Calculated properties

## La4C2Br5 [Immm], r2SCAN structure, axes a < b < c
LAK + Boltzmann transport with a constant mean free path results
remark: the same calculation in r2SCAN missed its lab check; without dispersion, so weakly bound layers or chains may lie too far apart; may not be converged; so anisotropic that a polycrystal's value can lie far from the mean; numerically unsure, as it hardly conducts in one direction
1/(e·abs(mean RH)) at 295 K: 0.428 ×10²² cm⁻³

## LaOs2 [P6_3/mmc, no. 194], cell and coordinates from the r²SCAN meta-GGA
PBEsol + Boltzmann transport with a constant mean free path results
remark: the same calculation in r2SCAN missed its lab check
1/(e·abs(mean RH)) at 295 K: 15.5 ×10²² cm⁻³
carrier Hall mobility normalised to a mean free path of 1 nm at 295 K: 0.339 cm² V⁻¹ s⁻¹

## antiperovskite Ti3InC [Pm-3m, no. 221], cell and coordinates from the r²SCAN meta-GGA
HSE06 + Boltzmann transport with a constant mean free path results
remark: the same calculation in r2SCAN missed its lab check
1/(e·abs(mean RH)) at 295 K: 2.62 ×10²² cm⁻³
carrier Hall mobility normalised to a mean free path of 1 nm at 295 K: 1.41 cm² V⁻¹ s⁻¹

## Y3Pd2Si3 [Cmcm, no. 63], r2SCAN-optimized geometry with lattice parameters a < b < c
PBEsol + Boltzmann transport with a constant mean free path results
remark: the same calculation in r2SCAN missed its lab check; so anisotropic that a polycrystal's value can lie far from the mean
1/(e·abs(mean RH)) at 295 K: 1.87 ×10²² cm⁻³
carrier Hall mobility normalised to a mean free path of 1 nm at 295 K: 1.05 cm² V⁻¹ s⁻¹

## Pt5ZnP [P4/mmm, no. 123], cell and coordinates from the r²SCAN meta-GGA
r2SCAN + spin-orbit coupling + Boltzmann transport with a constant mean free path results
remark: the same calculation in r2SCAN missed its lab check
1/(e·abs(mean RH)) at 295 K: 1.33 ×10²² cm⁻³
carrier Hall mobility normalised to a mean free path of 1 nm at 295 K: 2.88 cm² V⁻¹ s⁻¹

## LuNiC2 [Amm2], r2SCAN structure, axes a < b < c
HSE06 + Boltzmann transport with a constant mean free path results
remark: the same calculation in r2SCAN missed its lab check; the lattice has imaginary phonons at 295 K in one or more functionals; so anisotropic that a polycrystal's value can lie far from the mean
1/(e·abs(mean RH)) at 295 K: 0.523 ×10²² cm⁻³
carrier Hall mobility normalised to a mean free path of 1 nm at 295 K: 5.52 cm² V⁻¹ s⁻¹

## LaIrGe [I41md], r2SCAN structure
r2SCAN + spin-orbit coupling + Boltzmann transport with a constant mean free path results
remark: the same calculation in r2SCAN missed its lab check
1/(e·abs(mean RH)) at 295 K: 1.36 ×10²² cm⁻³
carrier Hall mobility normalised to a mean free path of 1 nm at 295 K: 1.33 cm² V⁻¹ s⁻¹

## MgPt5As [P4/mmm, no. 123], cell and coordinates from the r²SCAN meta-GGA
PBEsol + Boltzmann transport with a constant mean free path results
remark: the same calculation in r2SCAN missed its lab check
1/(e·abs(mean RH)) at 295 K: 1.38 ×10²² cm⁻³
carrier Hall mobility normalised to a mean free path of 1 nm at 295 K: 2.83 cm² V⁻¹ s⁻¹